Simulation summary

1. Rb3Ca2Cl7 (I4/mmm), (110) plane strained biaxially by -1%: PBEsol average electron effective mass 0.43 mₑ
2. ZnPtF6 (R-3), -0.5% uniaxial strain along [11-20]: WC (remark: doubtful) average electron effective mass 3.37 mₑ